Relaxed structures from a DFT study of an adatom of H on free-standing monolayer WSe2 (2H) under 2% biaxial compression

They can include metastable forms and reference structures, such as a clean host or a free molecule. Learned potentials proposed many of the starting structures, and made any amorphous part.

A slab (HSe72W36, net moment 1 μB), relaxed in HSE06:
109
Lattice="19.3288 0 0 -9.6644 16.7392 0 0 0 19" pbc="T T F"
Se 6.437 1.86 7.241
Se 9.659 1.86 7.229
Se 12.883 1.861 7.222
Se 16.109 1.879 7.208
Se -1.604 4.643 7.248
Se 4.829 4.65 7.247
Se 8.049 4.652 7.237
Se 11.272 4.655 7.229
Se 14.497 4.659 7.227
Se -3.218 7.441 7.239
Se 0.003 7.437 7.248
Se 6.441 7.443 7.247
Se 9.661 7.445 7.241
Se 12.885 7.445 7.236
Se -4.834 10.233 7.244
Se -1.609 10.229 7.243
Se 1.615 10.228 7.247
Se 11.273 10.235 7.247
Se -3.225 13.019 7.244
Se 0.001 13.016 7.239
Se 3.23 13.017 7.248
Se -4.838 15.808 7.247
Se -1.615 15.807 7.236
Se 1.603 15.805 7.227
Se 4.817 15.798 7.208
Se 0.004 1.838 7.274
Se 3.216 1.858 7.254
Se 1.61 4.642 7.255
Se 3.222 7.439 7.25
Se 4.838 10.234 7.255
Se 8.052 10.235 7.253
Se -6.451 13.024 7.255
Se 6.464 13.026 7.273
Se 9.654 13.032 7.28
Se -8.07 15.812 7.28
Se 8.066 15.802 7.277
W 3.229 0.003 8.94
W 6.444 -0.001 8.926
W 9.664 0.001 8.916
W 16.075 0.018 8.862
W 1.612 2.786 8.947
W 4.832 2.79 8.933
W 8.053 2.79 8.92
W 11.273 2.791 8.91
W 14.496 2.795 8.906
W 17.717 2.78 8.934
W -0.001 5.579 8.936
W 3.222 5.579 8.936
W 6.443 5.58 8.929
W 9.664 5.58 8.92
W 12.885 5.58 8.916
W 16.105 5.579 8.922
W -4.832 8.369 8.924
W -1.61 8.369 8.929
W 1.611 8.37 8.934
W 4.833 8.37 8.936
W 8.053 8.37 8.933
W 11.276 8.369 8.926
W -6.442 11.16 8.934
W -3.22 11.159 8.928
W 0.001 11.159 8.929
W 3.222 11.16 8.936
W 6.447 11.16 8.947
W 9.666 11.151 8.94
W -4.832 13.949 8.934
W -1.61 13.949 8.924
W 1.611 13.952 8.922
W 4.84 13.956 8.934
W 3.217 16.737 8.906
W -8.049 13.947 8.958
W 8.059 13.962 8.988
W 9.656 16.728 8.988
Se 16.095 1.843 10.593
Se -0.005 1.877 10.64
Se 3.23 1.862 10.628
Se 6.449 1.86 10.611
Se 9.668 1.861 10.601
Se 12.885 1.86 10.588
Se -1.619 4.647 10.613
Se 8.058 4.648 10.608
Se 11.276 4.646 10.601
Se 14.493 4.644 10.601
Se 1.611 4.654 10.624
Se 4.836 4.65 10.618
Se -3.223 7.436 10.61
Se -0.003 7.441 10.619
Se 3.221 7.44 10.62
Se 6.444 7.436 10.618
Se 9.668 7.434 10.611
Se 12.887 7.434 10.607
Se -4.828 10.225 10.614
Se -1.61 10.229 10.614
Se 1.609 10.231 10.619
Se 4.828 10.227 10.624
Se 8.056 10.221 10.628
Se 11.282 10.219 10.62
Se -6.43 13.012 10.63
Se -3.215 13.018 10.614
Se 0.002 13.023 10.61
Se 3.22 13.028 10.613
Se 6.426 13.015 10.64
Se 9.678 12.995 10.64
Se -8.026 15.809 10.64
Se -4.82 15.808 10.62
Se -1.605 15.811 10.607
Se 1.614 15.815 10.601
Se 4.84 15.828 10.593
Se 8.119 15.771 10.784
H 9.161 15.17 11.792

A slab (HSe72W36, charge -1), relaxed in r2SCAN+rVV10:
109
Lattice="19.3992 0 0 -9.6996 16.8002 0 0 0 19" pbc="T T F"
Se 0.002 1.841 7.242
Se 3.227 1.861 7.226
Se 6.46 1.865 7.219
Se 9.694 1.866 7.205
Se 12.929 1.869 7.194
Se 16.166 1.879 7.173
Se -1.609 4.659 7.216
Se 1.612 4.655 7.229
Se 4.846 4.666 7.222
Se 8.08 4.668 7.214
Se 11.314 4.671 7.205
Se 14.551 4.674 7.2
Se -3.23 7.469 7.214
Se 0.003 7.466 7.22
Se 3.234 7.466 7.225
Se 6.465 7.471 7.222
Se 9.698 7.473 7.219
Se 12.933 7.472 7.214
Se -4.853 10.272 7.223
Se -1.616 10.266 7.219
Se 1.619 10.265 7.22
Se 4.857 10.276 7.229
Se 8.085 10.275 7.226
Se 11.316 10.274 7.222
Se -6.478 13.074 7.236
Se -3.239 13.067 7.223
Se 0 13.063 7.214
Se 3.244 13.064 7.216
Se 6.49 13.078 7.241
Se -4.857 15.864 7.222
Se -1.621 15.864 7.214
Se 1.611 15.862 7.2
Se 4.839 15.861 7.173
Se 8.107 15.853 7.212
Se 9.688 13.087 7.259
Se -8.106 15.866 7.26
W 16.166 0 8.819
W 3.239 -0.001 8.916
W 9.702 0 8.895
W 1.619 2.792 8.922
W 4.847 2.799 8.911
W 8.083 2.799 8.901
W 11.314 2.801 8.888
W 14.552 2.801 8.877
W 17.767 2.786 8.898
W -3.233 5.598 8.896
W -0.002 5.601 8.91
W 3.231 5.598 8.912
W 6.466 5.6 8.908
W 9.7 5.6 8.9
W 12.934 5.598 8.895
W -4.848 8.399 8.904
W -1.615 8.399 8.907
W 1.616 8.401 8.912
W 4.85 8.403 8.912
W 8.083 8.403 8.91
W 11.319 8.402 8.907
W -6.468 11.2 8.917
W -3.231 11.199 8.91
W 0.002 11.199 8.907
W 3.231 11.201 8.91
W 6.475 11.202 8.921
W 9.704 11.196 8.915
W -8.081 13.999 8.947
W -4.85 14.001 8.917
W -1.615 13.999 8.904
W 1.618 14.001 8.896
W 4.854 14.021 8.897
W -3.234 16.797 8.907
W 3.234 16.797 8.877
W 8.096 14.048 8.972
W 9.665 16.765 8.972
Se 16.16 1.826 10.564
Se -0.012 1.877 10.613
Se 3.237 1.863 10.608
Se 6.471 1.866 10.593
Se 9.706 1.867 10.584
Se 12.938 1.864 10.565
Se -1.625 4.653 10.586
Se 1.612 4.666 10.601
Se 4.851 4.666 10.598
Se 8.087 4.664 10.591
Se 11.319 4.661 10.584
Se 14.552 4.654 10.58
Se -3.233 7.459 10.591
Se -0.003 7.467 10.601
Se 3.233 7.467 10.6
Se 6.468 7.466 10.598
Se 9.702 7.463 10.592
Se 12.935 7.459 10.59
Se -4.846 10.261 10.598
Se -1.614 10.265 10.597
Se 1.615 10.269 10.601
Se 4.849 10.271 10.601
Se 8.088 10.265 10.608
Se 11.319 10.261 10.606
Se -6.454 13.06 10.618
Se -3.227 13.066 10.598
Se 0.007 13.071 10.591
Se 3.24 13.081 10.586
Se 6.452 13.072 10.612
Se 9.707 13.059 10.634
Se -8.072 15.865 10.634
Se -4.843 15.867 10.607
Se -1.609 15.868 10.59
Se 1.629 15.871 10.58
Se 4.882 15.892 10.563
Se 8.171 15.815 10.792
H 9.315 15.147 11.827

A slab (HSe72W36, charge -1), relaxed in HSE06:
109
Lattice="19.3288 0 0 -9.6644 16.7392 0 0 0 19" pbc="T T F"
Se 3.214 1.855 7.24
Se 6.436 1.859 7.231
Se 9.658 1.86 7.217
Se 12.88 1.863 7.205
Se 16.106 1.878 7.179
Se -1.603 4.643 7.227
Se 1.606 4.638 7.241
Se 4.827 4.649 7.235
Se 8.049 4.652 7.227
Se 11.271 4.655 7.217
Se 14.496 4.658 7.21
Se -3.22 7.443 7.225
Se 0.002 7.439 7.232
Se 3.222 7.439 7.237
Se 6.441 7.444 7.235
Se 9.662 7.446 7.231
Se 12.884 7.445 7.226
Se -4.836 10.235 7.235
Se -1.611 10.23 7.231
Se 1.613 10.228 7.232
Se 4.84 10.239 7.241
Se 8.054 10.238 7.239
Se 11.273 10.238 7.235
Se -6.455 13.027 7.249
Se -3.228 13.02 7.235
Se -0.002 13.016 7.225
Se 3.231 13.016 7.227
Se -4.84 15.807 7.236
Se -1.616 15.808 7.226
Se 1.603 15.805 7.21
Se 4.817 15.801 7.18
Se 8.081 15.794 7.229
Se 0.001 1.831 7.258
Se 6.469 13.033 7.257
Se 9.652 13.042 7.276
Se -8.079 15.809 7.277
W 16.103 0.003 8.817
W 3.227 0 8.926
W 9.666 0 8.903
W 1.613 2.783 8.931
W 4.829 2.789 8.92
W 8.053 2.79 8.909
W 11.272 2.792 8.896
W 14.499 2.791 8.883
W 17.7 2.778 8.904
W -3.222 5.578 8.903
W -0.003 5.58 8.918
W 3.219 5.579 8.921
W 6.442 5.58 8.916
W 9.664 5.58 8.909
W 12.887 5.578 8.903
W -4.831 8.369 8.912
W -1.611 8.369 8.914
W 1.609 8.37 8.92
W 4.832 8.373 8.921
W 8.053 8.373 8.92
W 11.277 8.371 8.915
W -6.444 11.159 8.926
W -3.22 11.159 8.917
W 0.001 11.16 8.915
W 3.219 11.162 8.918
W 6.45 11.161 8.931
W 9.667 11.154 8.926
W -4.833 13.95 8.926
W -1.609 13.949 8.912
W 1.611 13.951 8.903
W 4.834 13.97 8.904
W -3.222 16.737 8.916
W 3.222 16.737 8.883
W -8.05 13.947 8.958
W 8.068 13.997 8.988
W 9.63 16.703 8.988
Se 16.101 1.815 10.564
Se -0.015 1.874 10.618
Se 3.225 1.858 10.615
Se 6.447 1.86 10.598
Se 9.67 1.86 10.588
Se 12.891 1.857 10.567
Se -1.622 4.637 10.59
Se 4.832 4.65 10.603
Se 8.057 4.648 10.596
Se 11.278 4.645 10.588
Se 14.499 4.636 10.583
Se 1.605 4.65 10.606
Se -3.222 7.432 10.594
Se -0.004 7.44 10.604
Se 3.22 7.44 10.604
Se 6.443 7.44 10.603
Se 9.667 7.436 10.598
Se 12.888 7.432 10.594
Se -4.828 10.223 10.602
Se -1.609 10.228 10.6
Se 1.609 10.233 10.604
Se 4.829 10.234 10.606
Se 8.057 10.227 10.614
Se 11.278 10.223 10.611
Se -6.429 13.011 10.624
Se -3.214 13.019 10.602
Se 0.006 13.024 10.595
Se 3.227 13.035 10.59
Se 6.423 13.026 10.617
Se 9.674 13.007 10.639
Se -8.039 15.806 10.641
Se -4.825 15.81 10.611
Se -1.603 15.811 10.594
Se 1.624 15.814 10.583
Se 4.868 15.837 10.564
Se 8.154 15.751 10.816
H 9.286 15.102 11.821

A slab (HSe72W36, charge -2, net moment 1 μB), relaxed in r2SCAN+rVV10:
109
Lattice="19.3992 0 0 -9.6996 16.8002 0 0 0 19" pbc="T T F"
Se 8.085 15.863 7.326
Se 1.599 4.653 7.446
Se 4.846 4.658 7.444
Se 8.084 4.656 7.436
Se 11.322 4.658 7.445
Se 14.568 4.652 7.446
Se -3.227 7.45 7.45
Se -0.005 7.451 7.449
Se 3.226 7.455 7.435
Se 6.462 7.458 7.419
Se 9.705 7.458 7.419
Se 12.941 7.454 7.436
Se -4.845 10.268 7.432
Se -1.616 10.263 7.438
Se 1.612 10.268 7.431
Se 4.839 10.262 7.409
Se 8.083 10.256 7.394
Se 11.328 10.262 7.409
Se -6.474 13.091 7.435
Se -3.235 13.072 7.445
Se 0.001 13.072 7.444
Se 3.241 13.09 7.434
Se 6.451 13.057 7.368
Se 9.716 13.058 7.371
Se -4.864 15.867 7.445
Se 1.632 15.866 7.444
Se 3.233 1.863 7.465
Se 6.465 1.861 7.452
Se 9.703 1.861 7.452
Se 12.935 1.863 7.466
Se -1.616 4.618 7.475
Se -8.149 15.926 7.526
Se -1.616 15.869 7.455
Se 4.917 15.926 7.525
Se -0.006 1.798 7.56
Se 16.173 1.794 7.563
W 8.08 14.021 8.984
W 4.854 2.8 9.143
W 8.084 2.797 9.135
W 11.313 2.799 9.143
W 3.223 5.594 9.131
W 6.47 5.602 9.12
W 9.697 5.602 9.121
W 12.945 5.594 9.132
W -4.85 8.401 9.123
W -1.616 8.401 9.132
W 1.618 8.401 9.123
W 4.852 8.403 9.108
W 8.083 8.398 9.097
W 11.316 8.403 9.108
W -6.469 11.206 9.11
W -3.231 11.199 9.126
W -0.001 11.199 9.126
W 3.237 11.206 9.11
W 6.47 11.197 9.08
W 9.697 11.195 9.079
W -4.854 14.003 9.135
W -1.616 13.997 9.136
W 1.621 14.003 9.134
W 4.879 13.992 9.115
W 11.289 13.994 9.116
W -3.242 16.791 9.142
W 0.011 16.791 9.142
W 3.267 0.016 9.163
W 12.899 0.016 9.162
W -1.615 2.801 9.207
W 1.659 2.824 9.164
W 14.508 2.824 9.165
W -3.228 5.589 9.152
W -0.005 5.59 9.151
W 6.684 16.686 9.262
W 9.487 16.695 9.261
Se 3.253 1.872 10.85
Se 6.472 1.866 10.828
Se 9.695 1.866 10.828
Se 12.914 1.871 10.85
Se 4.858 4.677 10.819
Se 8.084 4.672 10.814
Se 11.309 4.676 10.819
Se -3.236 7.476 10.821
Se 0.004 7.476 10.82
Se 3.242 7.475 10.805
Se 6.471 7.478 10.797
Se 9.696 7.478 10.797
Se 12.925 7.474 10.805
Se -4.86 10.272 10.807
Se -1.616 10.268 10.817
Se 1.627 10.273 10.806
Se 4.865 10.28 10.789
Se 8.083 10.272 10.772
Se 11.302 10.279 10.789
Se -6.492 13.068 10.805
Se -3.237 13.061 10.821
Se 0.005 13.061 10.82
Se 3.26 13.068 10.804
Se 6.515 13.086 10.761
Se 9.651 13.084 10.759
Se -8.104 15.866 10.831
Se -4.845 15.851 10.848
Se -1.616 15.863 10.824
Se 1.613 15.851 10.848
Se 4.871 15.864 10.831
Se 0.046 1.889 10.868
Se 16.123 1.885 10.867
Se -1.616 4.677 10.867
Se 1.621 4.684 10.851
Se 14.547 4.684 10.853
Se 8.081 16.256 11.527
H 8.129 14.796 11.674

A slab (HSe72W36, charge -2, net moment 1 μB), relaxed in r2SCAN+rVV10:
109
Lattice="19.3992 0 0 -9.6996 16.8002 0 0 0 19" pbc="T T F"
Se 16.169 1.878 7.148
Se 4.841 15.86 7.149
Se 0.004 1.83 7.226
Se 3.226 1.863 7.208
Se 6.465 1.868 7.2
Se 9.697 1.865 7.181
Se 12.927 1.871 7.165
Se -1.608 4.658 7.195
Se 1.615 4.66 7.204
Se 4.848 4.665 7.201
Se 8.076 4.674 7.184
Se 11.316 4.67 7.182
Se 14.549 4.672 7.176
Se -3.226 7.472 7.195
Se 0.006 7.464 7.196
Se 3.232 7.469 7.197
Se 6.47 7.469 7.199
Se 9.696 7.468 7.195
Se 12.93 7.474 7.195
Se -4.852 10.273 7.202
Se -1.619 10.271 7.188
Se 1.622 10.264 7.197
Se 4.854 10.272 7.203
Se 8.085 10.275 7.208
Se 11.319 10.28 7.2
Se -6.483 13.078 7.207
Se -3.236 13.066 7.2
Se -0.002 13.059 7.19
Se 3.244 13.065 7.195
Se 6.502 13.08 7.23
Se 9.689 13.087 7.243
Se -8.106 15.866 7.244
Se -4.861 15.859 7.199
Se -1.622 15.866 7.195
Se 1.613 15.865 7.177
Se 8.103 15.859 7.167
W 16.172 -0.002 8.792
W 3.243 0.001 8.896
W 9.704 0 8.873
W 12.937 0.005 8.854
W 1.621 2.799 8.901
W 4.848 2.799 8.89
W 8.092 2.813 8.879
W 11.315 2.8 8.866
W 14.549 2.796 8.854
W 17.768 2.785 8.875
W 0 5.6 8.889
W 3.232 5.607 8.891
W 6.468 5.601 8.886
W 9.694 5.593 8.879
W 12.935 5.598 8.873
W 16.165 5.595 8.874
W -4.848 8.4 8.883
W -1.607 8.413 8.885
W 1.616 8.399 8.89
W 4.847 8.4 8.891
W 8.086 8.402 8.89
W 11.314 8.405 8.886
W -6.465 11.213 8.897
W -3.229 11.199 8.888
W -0.005 11.192 8.885
W 3.234 11.202 8.889
W 6.469 11.191 8.901
W 9.705 11.192 8.897
W -8.078 13.997 8.929
W -4.857 13.995 8.897
W -1.613 13.999 8.883
W 1.616 14.001 8.874
W 4.854 14.022 8.875
W -3.239 16.793 8.886
W 8.107 14.081 8.957
W 9.643 16.745 8.957
Se 16.164 1.823 10.541
Se 12.936 1.866 10.548
Se 4.886 15.893 10.539
Se -0.011 1.87 10.59
Se 3.237 1.866 10.586
Se 6.476 1.869 10.569
Se 9.709 1.865 10.564
Se -1.626 4.653 10.563
Se 1.615 4.672 10.584
Se 4.853 4.666 10.578
Se 8.084 4.669 10.579
Se 11.322 4.66 10.563
Se 14.551 4.651 10.559
Se -3.228 7.462 10.565
Se 0.001 7.465 10.581
Se 3.231 7.47 10.584
Se 6.471 7.465 10.58
Se 9.7 7.458 10.574
Se 12.934 7.461 10.566
Se -4.844 10.261 10.577
Se -1.617 10.27 10.584
Se 1.619 10.268 10.58
Se 4.844 10.267 10.585
Se 8.087 10.264 10.587
Se 11.323 10.265 10.588
Se -6.457 13.063 10.609
Se -3.223 13.065 10.579
Se 0.005 13.066 10.57
Se 3.241 13.083 10.563
Se 6.46 13.074 10.585
Se 9.711 13.052 10.616
Se -8.064 15.865 10.615
Se -4.845 15.863 10.589
Se -1.609 15.869 10.566
Se 1.633 15.874 10.558
Se 8.168 15.821 10.807
H 9.292 15.175 11.852

A slab (HSe72W36, net moment 1 μB), relaxed in r2SCAN+rVV10:
109
Lattice="19.3992 0 0 -9.6996 16.8002 0 0 0 19" pbc="T T F"
Se 4.803 15.838 7.733
Se 0.052 1.895 7.783
Se 3.254 1.871 7.809
Se 6.476 1.866 7.81
Se 9.701 1.863 7.808
Se 12.932 1.856 7.81
Se 16.163 1.853 7.814
Se -1.614 4.665 7.797
Se 1.632 4.68 7.809
Se 4.86 4.671 7.809
Se 8.09 4.667 7.811
Se 11.321 4.66 7.814
Se 14.553 4.656 7.811
Se -3.233 7.46 7.813
Se 0.002 7.462 7.813
Se 3.239 7.472 7.81
Se 6.472 7.47 7.811
Se 9.703 7.467 7.81
Se 12.934 7.463 7.81
Se -4.852 10.264 7.811
Se -1.62 10.262 7.811
Se 1.612 10.263 7.81
Se 4.848 10.267 7.808
Se 8.082 10.272 7.814
Se 11.315 10.267 7.81
Se -6.471 13.068 7.813
Se -3.237 13.064 7.811
Se -0.006 13.062 7.808
Se 3.228 13.061 7.817
Se 6.459 13.069 7.81
Se 9.694 13.073 7.811
Se -8.081 15.867 7.797
Se -4.852 15.868 7.813
Se -1.621 15.863 7.81
Se 1.611 15.863 7.817
Se 8.071 15.868 7.813
W 0.045 0.029 9.5
W 3.228 0.003 9.5
W 6.467 0 9.5
W 9.69 0 9.5
H 17.814 0.947 9.5
W -1.568 2.822 9.5
W 1.647 2.815 9.5
W 4.864 2.805 9.5
W 8.089 2.8 9.5
W 11.315 2.789 9.5
W 14.54 2.794 9.5
W -3.227 5.587 9.5
W 0.001 5.592 9.5
W 3.246 5.608 9.5
W 6.473 5.602 9.5
W 9.705 5.601 9.5
W 12.939 5.596 9.5
W -1.617 8.395 9.5
W 1.618 8.398 9.5
W 4.854 8.403 9.5
W 8.088 8.402 9.5
W 11.317 8.399 9.5
W 14.548 8.396 9.5
W -3.238 11.196 9.5
W -0.004 11.197 9.5
W 3.23 11.19 9.5
W 6.458 11.203 9.5
W 9.701 11.205 9.5
W 12.931 11.199 9.5
W -8.089 14.009 9.5
W -4.853 14 9.5
W -1.62 13.996 9.5
W 1.606 13.992 9.5
W 4.841 14.028 9.5
W 8.074 13.993 9.5
W 6.319 16.713 9.5
W 3.254 16.777 9.5
Se 0.052 1.895 11.216
Se 3.254 1.871 11.191
Se 6.476 1.866 11.19
Se 9.701 1.863 11.192
Se 12.932 1.856 11.19
Se 16.163 1.853 11.186
Se -1.614 4.665 11.202
Se 1.632 4.679 11.191
Se 4.86 4.671 11.191
Se 8.09 4.667 11.189
Se 11.322 4.66 11.187
Se 14.553 4.656 11.19
Se -3.233 7.46 11.188
Se 0.002 7.462 11.188
Se 3.239 7.472 11.19
Se 6.472 7.47 11.189
Se 9.703 7.467 11.19
Se 12.934 7.463 11.19
Se -4.852 10.263 11.19
Se -1.62 10.262 11.189
Se 1.612 10.263 11.191
Se 4.848 10.267 11.192
Se 8.082 10.272 11.187
Se 11.315 10.267 11.19
Se -6.471 13.068 11.188
Se -3.237 13.064 11.189
Se -0.006 13.062 11.192
Se 3.229 13.061 11.183
Se 6.459 13.069 11.19
Se 9.694 13.073 11.19
Se -8.082 15.867 11.203
Se -4.852 15.868 11.187
Se -1.621 15.863 11.191
Se 1.611 15.863 11.183
Se 8.071 15.868 11.187
Se 4.803 15.838 11.267

A slab (HSe72W36, net moment 1 μB), relaxed in HSE06:
109
Lattice="19.3288 0 0 -9.6644 16.7392 0 0 0 19" pbc="T T F"
Se 4.767 15.772 7.734
Se 12.886 1.847 7.816
Se 16.114 1.84 7.829
Se 0.063 1.896 7.786
Se 3.248 1.867 7.812
Se 6.455 1.861 7.812
Se 9.666 1.857 7.811
Se 11.282 4.644 7.817
Se 14.503 4.636 7.815
Se -1.604 4.652 7.8
Se 1.63 4.668 7.813
Se 4.845 4.657 7.812
Se 8.063 4.652 7.814
Se -3.221 7.432 7.817
Se 0.002 7.437 7.815
Se 3.229 7.448 7.813
Se 6.45 7.445 7.814
Se 9.669 7.442 7.813
Se 12.888 7.436 7.814
Se -4.836 10.226 7.814
Se -1.616 10.224 7.814
Se 1.604 10.225 7.813
Se 4.831 10.232 7.811
Se 8.053 10.238 7.816
Se 11.273 10.232 7.813
Se -6.449 13.022 7.816
Se -3.228 13.016 7.814
Se -0.01 13.012 7.811
Se 3.209 13.008 7.819
Se 6.432 13.025 7.815
Se 9.656 13.031 7.814
Se -8.048 15.813 7.798
Se -4.832 15.811 7.814
Se -1.617 15.805 7.812
Se 1.595 15.803 7.819
Se 8.039 15.824 7.828
W 0.057 0.037 9.499
W 3.221 0.004 9.499
W 6.444 0.001 9.499
W 9.651 0 9.499
H 17.79 0.97 9.5
W -1.55 2.819 9.5
W 1.649 2.811 9.499
W 4.851 2.797 9.499
W 8.062 2.791 9.499
W 11.275 2.779 9.5
W 14.489 2.782 9.501
W -3.212 5.566 9.501
W 0.003 5.577 9.5
W 3.237 5.591 9.499
W 6.453 5.585 9.499
W 9.671 5.582 9.499
W 12.895 5.576 9.5
W -1.61 8.365 9.5
W 1.613 8.369 9.5
W 4.838 8.375 9.499
W 8.059 8.374 9.499
W 11.277 8.37 9.499
W 14.495 8.366 9.5
W 3.215 11.147 9.5
W -3.227 11.156 9.499
W -0.007 11.155 9.5
W 6.434 11.164 9.499
W 9.666 11.169 9.499
W 12.883 11.159 9.499
W -1.617 13.945 9.499
W 1.594 13.939 9.5
W 8.044 13.946 9.499
W -8.06 13.964 9.499
W -4.836 13.951 9.499
W 4.812 13.967 9.5
W 6.269 16.638 9.5
W 3.227 16.712 9.5
Se 12.885 1.847 11.185
Se 16.114 1.84 11.171
Se 0.064 1.895 11.214
Se 3.248 1.866 11.186
Se 6.455 1.861 11.185
Se 9.666 1.857 11.188
Se 11.282 4.644 11.182
Se 14.503 4.636 11.186
Se -1.604 4.652 11.201
Se 1.63 4.668 11.186
Se 4.846 4.657 11.186
Se 8.062 4.652 11.184
Se -3.221 7.432 11.183
Se 0.003 7.438 11.185
Se 3.229 7.448 11.186
Se 6.45 7.445 11.184
Se 9.669 7.442 11.185
Se 12.887 7.436 11.185
Se -4.836 10.227 11.185
Se -1.616 10.225 11.185
Se 1.604 10.225 11.187
Se 4.831 10.232 11.188
Se 8.053 10.238 11.182
Se 11.273 10.232 11.185
Se -6.449 13.022 11.182
Se -3.228 13.017 11.184
Se -0.011 13.013 11.188
Se 3.209 13.008 11.18
Se 6.433 13.025 11.184
Se 9.657 13.031 11.184
Se -8.047 15.813 11.2
Se -4.832 15.811 11.183
Se -1.617 15.805 11.186
Se 1.595 15.803 11.18
Se 8.04 15.824 11.171
Se 4.767 15.771 11.266

A slab (HSe72W36, charge +1), relaxed in HSE06:
109
Lattice="19.3288 0 0 -9.6644 16.7392 0 0 0 19" pbc="T T F"
Se 0.017 1.862 7.149
Se 6.454 1.855 7.143
Se 9.675 1.855 7.142
Se 16.112 1.863 7.149
Se 1.625 4.645 7.147
Se 4.845 4.643 7.143
Se 8.065 4.643 7.142
Se 11.285 4.643 7.142
Se 14.504 4.646 7.146
Se -3.211 7.433 7.143
Se 0.011 7.432 7.143
Se 3.233 7.433 7.143
Se 6.455 7.432 7.143
Se 9.675 7.432 7.143
Se 12.896 7.433 7.143
Se -4.822 10.223 7.143
Se -1.6 10.223 7.143
Se 1.623 10.223 7.143
Se 4.843 10.22 7.147
Se 11.287 10.219 7.147
Se -3.211 13.013 7.143
Se 0.012 13.013 7.143
Se 6.449 13.004 7.149
Se 9.681 13.003 7.149
Se -8.032 15.803 7.149
Se -4.818 15.804 7.147
Se -1.6 15.803 7.143
Se 1.618 15.804 7.146
Se 4.832 15.804 7.149
Se 3.233 1.854 7.154
Se 12.896 1.854 7.153
Se -1.6 4.641 7.154
Se 8.065 10.222 7.154
Se -6.434 13.014 7.155
Se 3.235 13.014 7.154
Se 8.064 15.803 7.223
W 0.074 0.029 8.85
W 16.055 0.03 8.85
W -1.6 2.778 8.843
W 1.623 2.792 8.84
W 4.848 2.786 8.832
W 8.065 2.784 8.829
W 11.281 2.786 8.832
W 14.506 2.793 8.84
W -3.215 5.576 8.833
W 0.015 5.576 8.833
W 3.236 5.574 8.831
W 6.454 5.573 8.829
W 9.675 5.573 8.829
W 12.893 5.574 8.83
W -4.821 8.363 8.829
W -1.6 8.363 8.829
W 1.622 8.363 8.829
W 4.844 8.36 8.831
W 8.065 8.358 8.832
W 11.285 8.36 8.831
W -6.432 11.148 8.834
W 3.233 11.148 8.833
W 6.447 11.148 8.84
W 9.683 11.148 8.84
W -3.211 11.153 8.829
W 0.012 11.153 8.829
W -8.047 13.945 8.843
W -4.817 13.945 8.834
W -1.6 13.943 8.829
W 1.618 13.945 8.833
W 4.848 13.946 8.843
W 8.065 13.871 8.85
W -6.424 16.729 8.84
W -3.208 16.735 8.831
W 0.008 16.735 8.83
W 3.224 16.729 8.84
Se 8.065 15.803 10.384
Se 0.023 1.884 10.54
Se 3.243 1.859 10.521
Se 6.458 1.855 10.518
Se 9.671 1.855 10.517
Se 12.886 1.86 10.521
Se 16.106 1.884 10.54
Se 4.847 4.646 10.518
Se 8.065 4.643 10.515
Se 11.283 4.646 10.517
Se -1.6 4.653 10.518
Se 1.628 4.655 10.522
Se 14.501 4.656 10.522
Se -3.21 7.437 10.517
Se 0.011 7.437 10.517
Se 3.232 7.434 10.516
Se 6.454 7.429 10.518
Se 9.676 7.429 10.518
Se 12.897 7.433 10.516
Se -4.818 10.221 10.517
Se -1.599 10.223 10.514
Se 1.619 10.221 10.517
Se 4.836 10.211 10.522
Se 8.065 10.211 10.521
Se 11.294 10.211 10.522
Se -6.423 13.008 10.519
Se -3.207 13.011 10.517
Se 0.008 13.011 10.517
Se 3.224 13.008 10.518
Se 6.434 12.988 10.54
Se 9.696 12.988 10.541
Se -8.01 15.798 10.541
Se -4.807 15.802 10.522
Se -1.6 15.802 10.516
Se 1.608 15.802 10.522
Se 4.81 15.798 10.54
H 8.073 15.798 11.858
